r2SCAN run on BIr (space group P-6m2, No. 187) finished: mean Bader charge (Ir) = -0.28 e, mean Bader charge (B) = 0.28 e
r2SCAN run on AgSr2Zn (space group P21/m, No. 11) finished: mean Bader charge (Sr) = 1.25 e, mean Bader charge (Ag) = -1.42 e, mean Bader charge (Zn) = -1.07 e
r2SCAN run on FSeY (space group Cmcm, No. 63) finished: mean Bader charge (Y) = 2.16 e, mean Bader charge (Se) = -1.32 e, mean Bader charge (F) = -0.83 e
r2SCAN run on BaRuSn4 (space group I4/mcm, No. 140) finished: mean Bader charge (Ba) = 1.26 e, mean Bader charge (Ru) = -0.83 e, mean Bader charge (Sn) = -0.11 e